DFT results

F24MgNa8Ni4Sr3 (space group P1), element: Na, temperature: 800, vacancies: 4 by PET-OMat, by classical dynamics (remark: an upper limit) => log₁₀ of the sodium self-diffusion coefficient (or its upper limit) from molecular dynamics with a universal machine-learning potential at 800 K with 4% of Na sites vacant -6.57 cm²/s, log₁₀ σ_Na (ionic, 800 K, 4% of Na sites vacant, universal-potential MD, value or upper limit) -1.93 S/cm